Simulation summary

Calculations on the ZrTiAs2Te2 (100) surface (Imm2) (t_film = 3.6 Å) with TM yield a conduction band minimum below the vacuum level of 4.4 eV.
With MACE-MPA-0 (machine-learned potential), we obtain for a Ge-on-Si substitution in Ni7Si (Fm-3m) (1/4 substitution) an energy of substitution of 0.6 eV.
With GGA-PBEsol, we obtain for a Bi-on-Te substitution in Cd3HgTe4 (I-42m) (1/16 substitution) an energy of substitution of 1.6 eV.
Calculations on the neutral O interstitial in UWB4 (Cmmm) (24-atom simulation cell) with HSE yield a N(E) within ~0.4 eV of EF of 0.234 states/eV per atom, a spin polarization ratio near the Fermi energy of -1.54 % and a largest atomic spin magnetic moment of 1.596 μB.
With DD-PBE0, we obtain for a Na-on-Ca substitution in SrCaSn2O6 (Pmn21) (1/4 substitution) a calculated electronic gap between occupied and empty levels of 0.000 eV.
With DFT-LDA, we obtain for a Pt-on-Au substitution in Ba2AuSn3 (Fmmm) (1/4 substitution) a N(E) within ~0.4 eV of EF of 0.453 states/eV per atom.
Calculations on Ga3PAsSb (Cmc21) with r²SCAN yield a hole conductivity effective mass (directional harmonic mean) of 0.155 m₀.
Calculations on the Fe3Pt2Ni5 (110) surface (P4/mmm) (t_film = 7.3 Å) with HSE (remark: doubtful: the run may have ended in a false, metastable or unconverged electronic or spin state) yield a magnetization M of 1.5 μB per atom.
Calculations on the Ta2S3 (110) surface (P21/m) (t_film = 8.6 Å) with r²SCAN+SOC yield a calculated direct band gap of 0.334 eV.
With r²SCAN, we obtain for C substituting for O (next to 1 Sn) in Ruddlesden-Popper Ba2SnO4 (I4/mmm) (1 in 20) a cell spin magnetic moment of 2 μB and a largest atomic spin magnetic moment of 1.216 μB.
With PBEsol+D3(BJ), we obtain for a Hg-on-In substitution (6-fold site) in In2Ga2S3Te (Pm) (1/8 substitution) a calculated largest eigenvalue gap in the neighborhood of the Fermi level of 0.451 eV and a calculated electronic gap between occupied and empty levels of 0.000 eV.
Calculations on the Sr6MgAg (100) surface (I4/mmm) (t_film = 8.6 Å) with r²SCAN yield a surface energy γ of 0.4 J/m².